Calculated properties

MoO$_{2}$I$_{2}$(ads) → MoO$_{2}$I(ads) + I(ads) on Mo(321) at a Si precoverage of 5.4 nm⁻², surface cell area 1.11 nm² by harmonic transition-state theory on rev-vdW-DF2 (remark: this method missed its lab check on clean surfaces' barriers; may be too fast, as any rise to the separated fragments isn't counted) => log10 of the reaction probability per collision from the gas (300 °C) 0.0